Simulation summary

Q: What does CHGNet 0.3.0 (machine-learned potential) give for ordered W0.5Mo0.5 (Cmmm) (+4.5% biaxial strain in the (010) plane) (remark: without LO-TO splitting)?
A: The highest Γ-point phonon frequency is 118 cm⁻¹.